## Ru2NiAl3 (Cmmm), (100) surface, 4.1 Å film
DFT-PBE results
density of states within about 0.2 eV of the Fermi level: 0.954 states/eV per atom

## PdAu intermetallic (R-3m, rhombohedral), (10-10) face, 4.1 Å thick film
DFT-PBE results
density of states within about 0.2 eV of the Fermi level: 1.040 states/eV per atom

## TiNb3C2N2(11-20) surface (P-6m2, hexagonal), 7.6 Å thick film
DFT-PBE results
density of states within about 0.2 eV of the Fermi level: 0.706 states/eV per atom

## CoFe intermetallic (Pm-3m, cubic), (110) face, 11.6 Å thick film
DFT-PBEsol results
remark: doubtful: the cells may differ in a second way, such as a distortion that only some of them made, so their differences needn't come from the stated change
density of states within about 0.2 eV of the Fermi level: 2.549 states/eV per atom

## LiNiCdIn intermetallic (F-43m, cubic), (110) face, 4.5 Å thick film
DFT-PBE results
density of states within about 0.2 eV of the Fermi level: 0.641 states/eV per atom

## scandium gold germanide (ScAuGe) (P63mc, hexagonal), (11-20) face, 4.3 Å thick film
DFT-PBEsol results
density of states within about 0.2 eV of the Fermi level: 0.482 states/eV per atom

## TiW2 intermetallic (Fmmm, orthorhombic), (100) face, 7.8 Å thick film
DFT-PBE results
density of states within about 0.2 eV of the Fermi level: 0.968 states/eV per atom

## LaNiBN(001) surface (P4/nmm, tetragonal), 14.7 Å thick film
vdW-DF2 results
density of states within about 0.2 eV of the Fermi level: 0.518 states/eV per atom

## hafnium titanium tantalum nitride (HfTiTaN3) (P3m1, trigonal), (11-20) face, 7.7 Å thick film
DFT-PBE results
density of states within about 0.2 eV of the Fermi level: 0.496 states/eV per atom

## AuPdZn2 intermetallic (Fm-3m, cubic), (110) face, 8.8 Å thick film
DFT (LDA) results
remark: doubtful
density of states within about 0.2 eV of the Fermi level: 0.364 states/eV per atom

## MoNi intermetallic, (110) thin film, roughly 11 Å in thickness, a {100} face of the cubic parent, outermost nickel substituted with silver
DFT-PBE results
density of states within about 0.2 eV of the Fermi level: 0.767 states/eV per atom

## TiAl4 (Immm), (001) surface, 7.0 Å film
DFT-PBE results
density of states within about 0.2 eV of the Fermi level: 1.040 states/eV per atom

## CrNiTe2, (11-20) film, about 8 Å thick
DFT (r2SCAN) results
remark: doubtful
density of states within about 0.2 eV of the Fermi level: 0.436 states/eV per atom
spin polarisation near the Fermi level: -2.52 %
largest spin moment on one atom: 3.460 μB

## TiVGe2Si2(100) surface (C2, monoclinic), 4.2 Å thick film
DFT (r2SCAN) results
density of states within about 0.2 eV of the Fermi level: 0.496 states/eV per atom

## yttrium indium nitride (YInN2) (P4/mmm, tetragonal), (110) face, 9.5 Å thick film
PW91 results
remark: doubtful
density of states within about 0.2 eV of the Fermi level: 0.052 states/eV per atom

## Co3Pd4 intermetallic (C2/m, monoclinic)
DFT-PBEsol results
density of states within about 0.2 eV of the Fermi level: 0.983 states/eV per atom
spin polarisation near the Fermi level: -73.77 %
largest spin moment on one atom: 1.905 μB